HSE06 (partly with r2SCAN force constants) + T-matrix and Boltzmann transport predicts that a Li-on-Hf substitution (Li$_{Hf}$) in monoclinic hafnium oxide (charge state -3, free-carrier scattering neglected, defect concentration 1×10²⁰ cm⁻³, lattice parameters a < b < c) (remark: the same calculation in r2SCAN missed its lab check on dopants that give free carriers; the defect's scattering is probably a little low; the host's anharmonic force constants fit less well than usual; rough, as an atom is too loosely held to be harmonic) has an a-axis phonon thermal conductivity at 300 K of 9.45 W/(m K), a κ$_L$ along b at 300 K of 10.1 W/(m K) and a lattice thermal conductivity perpendicular to the ab plane at 300 K of 8.28 W/(m K). r2SCAN-D4//ωB97X-D3(BJ) predicts that the gas-phase dissociation PH2(OSiMe3) → PH2 + OSiMe3 (remark: not checked against measurements) has a 0 K bond dissociation energy of 3.66 eV. r2SCAN on r2SCAN+rVV10 geometries gives a C atom (in C9H24HfN3; bonded to 2 H, N and C; one of 3 alike) of the adsorbed product of the step Si-H* + Hf(NEtMe)4 → Si-Hf(NEtMe)3* + HNEtMe on H-capped Si(111) with H bonded 1:1 to the top-layer Si atoms (adsorbate coverage of 0.87 per nm²) (remark: the product may have lower forms) a C Bader charge (ground state) of 0.44 e, an atoms-in-molecules (AIM) charge on C with the core vacancy present and its charge counted of -0.73 e and an adsorbate's uptake of Bader electrons in response to core ionisation (overstates the charge transfer) of 0.15. rev-vdW-DF2 predicts that atomic Ru adsorbed on Ru(0001) precovered with 5.9 CO per nm² (periodic surface cell of 1.02 square nanometres) has a shortest adsorbate-surface Ru-Ru bond length of 2.33 Å. RPBE//rev-vdW-DF2 gives the reaction SiCl2CH3* → CH3* + SiCl2* on Si-terminated tetragonal WSi2(112) (remark: not checked against measurements) a surface reaction energy ΔE, each adsorbate in its own cell of -0.02 eV. r2SCAN+rVV10 predicts that the reaction Si-H + NH3 → Si-NH2 + H2 of one molecule with one Si-H bond in hydrogenated amorphous silicon nitride (SiN:H) with 20% H (modelled as Si44N62H26) (at one 1.48 Å bond picked as typical, with the attacked Si bonded to H at 1.48, N at 1.71, N at 1.75 and N at 1.75 Å, and the leaving H to 1 Si, before the molecule comes) (remark: the glass is a bond-switching model) has a net atomic charge on the attacked Si (Bader) of 2.98 e and a Bader charge of the leaving hydrogen of -0.67 e. r2SCAN-D4/SMD//B3LYP-D4 predicts that the aqueous cleavage of the Mo-O bond of MoO2(OH)-OMoO2OH (a cluster model of MoO3) by water (3 further explicit waters, in pure water, hydrolysis) (remark: this method missed its lab check; in ωB97M-V/SMD it lies below a neighboring minimum, so is no barrier from that side; includes the metal's uptake of water; the metal may hold too few waters; forms with a further bridge, which can be much lower, were left out) has a free energy barrier to Mo–O bond breaking measured from the isolated reactants at 25 °C of 2.9 kJ/mol. PBE0-D3(BJ) predicts that the gas-phase reaction Hf(OEt)4 + HF → HfF(OEt)3 + EtOH has a transition-state imaginary wavenumber (magnitude) of 153 1/cm, an interatomic distance between fluorine and hydrogen in the transition state, for the bond that breaks of 1.062 Å, an interatomic distance between hafnium and oxygen in the transition state, for the bond that breaks of 2.072 Å, an O···H separation in the TS structure for the nascent bond of 1.300 Å and a Hf···F separation in the TS structure for the nascent bond of 2.359 Å.